First-principles data

r2SCAN gives BaSrPd2Tl4 (Amm2, No. 38) an unscreened plasma frequency of 3.95 eV, a r.m.s. Fermi speed of 5.82 ×10⁵ m/s, a product of resistivity and mean free path of 19.7 ×10⁻¹⁶ Ω m², a lowest plasma frequency ωp of 3.67 eV, a largest intraband plasma frequency of 4.19 eV and a ρλ product along the best axis of 17.3 ×10⁻¹⁶ Ω m².

r2SCAN predicts that Sr2MgAu4Ga3 (P-4m2, No. 115) has an unscreened plasma frequency of 4.73 eV, a r.m.s. Fermi speed of 5.89 ×10⁵ m/s, a product of resistivity and mean free path of 14.1 ×10⁻¹⁶ Ω m², a lowest plasma frequency ωp of 3.86 eV, a largest intraband plasma frequency of 5.11 eV and a ρλ product along the best axis of 11.8 ×10⁻¹⁶ Ω m².

r²SCAN+rVV10 gives La2CoGaBi (P4/mmm, No. 123) an unscreened plasma frequency of 3.75 eV, a r.m.s. Fermi speed of 5.78 ×10⁵ m/s, a product of resistivity and mean free path of 20.8 ×10⁻¹⁶ Ω m², a lowest plasma frequency ωp of 3.44 eV, a largest intraband plasma frequency of 3.89 eV and a ρλ product along the best axis of 19.5 ×10⁻¹⁶ Ω m².

r2SCAN predicts that Ti3GaC2 MAX phase has an unscreened plasma frequency of 3.60 eV, a r.m.s. Fermi speed of 4.71 ×10⁵ m/s, a product of resistivity and mean free path of 18.4 ×10⁻¹⁶ Ω m², a lowest plasma frequency ωp of 1.85 eV, a largest intraband plasma frequency of 4.21 eV and a ρλ product along the best axis of 13.6 ×10⁻¹⁶ Ω m².

r2SCAN gives Mg4Ag2Zn (R-3m, No. 166) an unscreened plasma frequency of 6.70 eV, a r.m.s. Fermi speed of 10.9 ×10⁵ m/s, a product of resistivity and mean free path of 12.4 ×10⁻¹⁶ Ω m², a lowest plasma frequency ωp of 6.29 eV, a largest intraband plasma frequency of 6.90 eV and a ρλ product along the best axis of 11.8 ×10⁻¹⁶ Ω m².

r2SCAN predicts that Ba3Pd3Au (C2/m, No. 12) has an unscreened plasma frequency of 2.19 eV, a r.m.s. Fermi speed of 4.21 ×10⁵ m/s, a product of resistivity and mean free path of 45.7 ×10⁻¹⁶ Ω m², a lowest plasma frequency ωp of 1.59 eV, a largest intraband plasma frequency of 2.64 eV and a ρλ product along the best axis of 33.3 ×10⁻¹⁶ Ω m².

r²SCAN+rVV10 gives Ba3P (R-3m, No. 166) an unscreened plasma frequency of 0.49 eV, a r.m.s. Fermi speed of 1.82 ×10⁵ m/s, a product of resistivity and mean free path of 410 ×10⁻¹⁶ Ω m², a lowest plasma frequency ωp of 0.06 eV, a largest intraband plasma frequency of 0.60 eV and a ρλ product along the best axis of 276 ×10⁻¹⁶ Ω m².

r2SCAN predicts that LaTaNbIr2 (I-4m2, No. 119) has an unscreened plasma frequency of 4.53 eV, a r.m.s. Fermi speed of 5.16 ×10⁵ m/s, a product of resistivity and mean free path of 12.8 ×10⁻¹⁶ Ω m², a lowest plasma frequency ωp of 3.52 eV, a largest intraband plasma frequency of 4.95 eV and a ρλ product along the best axis of 10.7 ×10⁻¹⁶ Ω m².

r2SCAN predicts that YScAuZn (F-43m) has an unscreened plasma frequency of 4.79 eV, a r.m.s. Fermi speed of 5.37 ×10⁵ m/s and a product of resistivity and mean free path of 12.0 ×10⁻¹⁶ Ω m².

r2SCAN gives Li7In2 (P-3m1, No. 164) an unscreened plasma frequency of 5.53 eV, a r.m.s. Fermi speed of 6.99 ×10⁵ m/s, a product of resistivity and mean free path of 12.0 ×10⁻¹⁶ Ω m², a lowest plasma frequency ωp of 4.92 eV, a largest intraband plasma frequency of 5.81 eV and a ρλ product along the best axis of 11.2 ×10⁻¹⁶ Ω m².

r²SCAN+rVV10 gives Ba2LaAl2P4 (C2/m, No. 12) an unscreened plasma frequency of 2.35 eV, a r.m.s. Fermi speed of 3.68 ×10⁵ m/s, a product of resistivity and mean free path of 39.7 ×10⁻¹⁶ Ω m², a lowest plasma frequency ωp of 1.34 eV, a largest intraband plasma frequency of 3.44 eV and a ρλ product along the best axis of 20.8 ×10⁻¹⁶ Ω m².

r2SCAN predicts that Hf3Zr3AlSb2 (P-62m, No. 189) has an unscreened plasma frequency of 1.86 eV, a r.m.s. Fermi speed of 3.00 ×10⁵ m/s, a product of resistivity and mean free path of 44.4 ×10⁻¹⁶ Ω m², a lowest plasma frequency ωp of 1.28 eV, a largest intraband plasma frequency of 2.67 eV and a ρλ product along the best axis of 22.5 ×10⁻¹⁶ Ω m².

r²SCAN+rVV10 gives KNaPo5 (Cm, No. 8) an unscreened plasma frequency of 1.96 eV, a r.m.s. Fermi speed of 7.31 ×10⁵ m/s, a product of resistivity and mean free path of 102 ×10⁻¹⁶ Ω m², a lowest plasma frequency ωp of 0.82 eV, a largest intraband plasma frequency of 2.95 eV and a ρλ product along the best axis of 50.5 ×10⁻¹⁶ Ω m².

r2SCAN predicts that ZrTiW4 (F-43m) has an unscreened plasma frequency of 4.66 eV, a r.m.s. Fermi speed of 6.33 ×10⁵ m/s and a product of resistivity and mean free path of 15.8 ×10⁻¹⁶ Ω m².

r2SCAN gives CaAlB14 (Imma, No. 74) an unscreened plasma frequency of 2.58 eV, a r.m.s. Fermi speed of 5.33 ×10⁵ m/s, a product of resistivity and mean free path of 40.7 ×10⁻¹⁶ Ω m², a lowest plasma frequency ωp of 2.12 eV, a largest intraband plasma frequency of 2.97 eV and a ρλ product along the best axis of 29.1 ×10⁻¹⁶ Ω m².

r2SCAN predicts that Ti2NbSnN (Cmcm) has an unscreened plasma frequency of 3.37 eV, a r.m.s. Fermi speed of 3.41 ×10⁵ m/s, a product of resistivity and mean free path of 16.0 ×10⁻¹⁶ Ω m², a lowest plasma frequency ωp of 2.93 eV, a largest intraband plasma frequency of 3.63 eV and a ρλ product along the best axis of 14.3 ×10⁻¹⁶ Ω m².

r2SCAN predicts that Mg2CuGa6 (C2/m) has an unscreened plasma frequency of 7.61 eV, a r.m.s. Fermi speed of 11.2 ×10⁵ m/s, a product of resistivity and mean free path of 9.90 ×10⁻¹⁶ Ω m², a lowest plasma frequency ωp of 6.33 eV, a largest intraband plasma frequency of 8.36 eV and a ρλ product along the best axis of 8.43 ×10⁻¹⁶ Ω m².

r2SCAN predicts that Rh4ZnSi2 (P4/mmm, No. 123) has an unscreened plasma frequency of 6.23 eV, a r.m.s. Fermi speed of 8.06 ×10⁵ m/s, a product of resistivity and mean free path of 10.7 ×10⁻¹⁶ Ω m², a lowest plasma frequency ωp of 6.05 eV, a largest intraband plasma frequency of 6.31 eV and a ρλ product along the best axis of 10.4 ×10⁻¹⁶ Ω m².

r2SCAN predicts that CoRh2Ir2 (Immm) has an unscreened plasma frequency of 5.50 eV, a r.m.s. Fermi speed of 3.78 ×10⁵ m/s, a product of resistivity and mean free path of 6.72 ×10⁻¹⁶ Ω m², a lowest plasma frequency ωp of 4.19 eV, a largest intraband plasma frequency of 6.98 eV and a ρλ product along the best axis of 4.55 ×10⁻¹⁶ Ω m².

r2SCAN predicts that LaMn2Rh3 (P6/mmm) has an unscreened plasma frequency of 3.15 eV, a r.m.s. Fermi speed of 3.28 ×10⁵ m/s, a product of resistivity and mean free path of 17.9 ×10⁻¹⁶ Ω m², a lowest plasma frequency ωp of 2.74 eV, a largest intraband plasma frequency of 3.85 eV and a ρλ product along the best axis of 12.9 ×10⁻¹⁶ Ω m².

r2SCAN predicts that Fe3Ni2Pd (Cmmm, No. 65) has an unscreened plasma frequency of 6.57 eV, a r.m.s. Fermi speed of 6.06 ×10⁵ m/s, a product of resistivity and mean free path of 8.36 ×10⁻¹⁶ Ω m², a lowest plasma frequency ωp of 6.43 eV, a largest intraband plasma frequency of 6.74 eV and a ρλ product along the best axis of 7.78 ×10⁻¹⁶ Ω m².

r2SCAN gives La4MgCo (F-43m, No. 216) an unscreened plasma frequency of 1.36 eV, a r.m.s. Fermi speed of 1.50 ×10⁵ m/s and a product of resistivity and mean free path of 42.5 ×10⁻¹⁶ Ω m².

r2SCAN gives Ru3CuAl4 (Pmmm, No. 47) an unscreened plasma frequency of 4.86 eV, a r.m.s. Fermi speed of 7.47 ×10⁵ m/s, a product of resistivity and mean free path of 16.0 ×10⁻¹⁶ Ω m², a lowest plasma frequency ωp of 4.16 eV, a largest intraband plasma frequency of 5.28 eV and a ρλ product along the best axis of 13.5 ×10⁻¹⁶ Ω m².

r2SCAN gives LaPdGa3 (Cmcm, No. 63) an unscreened plasma frequency of 4.46 eV, a r.m.s. Fermi speed of 6.05 ×10⁵ m/s, a product of resistivity and mean free path of 16.2 ×10⁻¹⁶ Ω m², a lowest plasma frequency ωp of 4.00 eV, a largest intraband plasma frequency of 4.73 eV and a ρλ product along the best axis of 14.3 ×10⁻¹⁶ Ω m².

r2SCAN gives ScZnIn (P63/mmc, No. 194) an unscreened plasma frequency of 4.04 eV, a r.m.s. Fermi speed of 4.71 ×10⁵ m/s, a product of resistivity and mean free path of 15.5 ×10⁻¹⁶ Ω m², a lowest plasma frequency ωp of 3.62 eV, a largest intraband plasma frequency of 4.78 eV and a ρλ product along the best axis of 12.1 ×10⁻¹⁶ Ω m².

r2SCAN gives Hf5Zr2N2 (C2/m, No. 12) an unscreened plasma frequency of 2.52 eV, a r.m.s. Fermi speed of 2.24 ×10⁵ m/s, a product of resistivity and mean free path of 19.7 ×10⁻¹⁶ Ω m², a lowest plasma frequency ωp of 2.22 eV, a largest intraband plasma frequency of 2.78 eV and a ρλ product along the best axis of 16.4 ×10⁻¹⁶ Ω m².

r2SCAN gives Ni6RhGe (C2/m, No. 12) an unscreened plasma frequency of 4.49 eV, a r.m.s. Fermi speed of 2.88 ×10⁵ m/s, a product of resistivity and mean free path of 9.66 ×10⁻¹⁶ Ω m², a lowest plasma frequency ωp of 4.11 eV, a largest intraband plasma frequency of 4.71 eV and a ρλ product along the best axis of 8.89 ×10⁻¹⁶ Ω m².

r2SCAN predicts that Zr2Pt3Al5 (Cmc21) has an unscreened plasma frequency of 3.20 eV, a r.m.s. Fermi speed of 4.21 ×10⁵ m/s, a product of resistivity and mean free path of 21.5 ×10⁻¹⁶ Ω m², a lowest plasma frequency ωp of 1.54 eV, a largest intraband plasma frequency of 4.91 eV and a ρλ product along the best axis of 9.66 ×10⁻¹⁶ Ω m².

r2SCAN predicts that Ca4SiP (P4/mmm, No. 123) has an unscreened plasma frequency of 2.63 eV, a r.m.s. Fermi speed of 4.21 ×10⁵ m/s, a product of resistivity and mean free path of 30.5 ×10⁻¹⁶ Ω m², a lowest plasma frequency ωp of 2.51 eV, a largest intraband plasma frequency of 2.85 eV and a ρλ product along the best axis of 26.2 ×10⁻¹⁶ Ω m².

r2SCAN gives Li6Mg3Tl (P21/m) an unscreened plasma frequency of 5.18 eV, a r.m.s. Fermi speed of 7.59 ×10⁵ m/s, a product of resistivity and mean free path of 14.7 ×10⁻¹⁶ Ω m², a lowest plasma frequency ωp of 4.59 eV, a largest intraband plasma frequency of 5.89 eV and a ρλ product along the best axis of 11.5 ×10⁻¹⁶ Ω m².

r2SCAN gives UCuP2 (I4/mmm, No. 139) an unscreened plasma frequency of 3.18 eV, a r.m.s. Fermi speed of 3.17 ×10⁵ m/s, a product of resistivity and mean free path of 23.7 ×10⁻¹⁶ Ω m², a lowest plasma frequency ωp of 1.27 eV, a largest intraband plasma frequency of 3.79 eV and a ρλ product along the best axis of 18.3 ×10⁻¹⁶ Ω m².

r2SCAN predicts that ErPtIn (P-62m, No. 189) has an unscreened plasma frequency of 3.93 eV, a r.m.s. Fermi speed of 4.00 ×10⁵ m/s, a product of resistivity and mean free path of 15.6 ×10⁻¹⁶ Ω m², a lowest plasma frequency ωp of 3.16 eV, a largest intraband plasma frequency of 5.14 eV and a ρλ product along the best axis of 9.30 ×10⁻¹⁶ Ω m².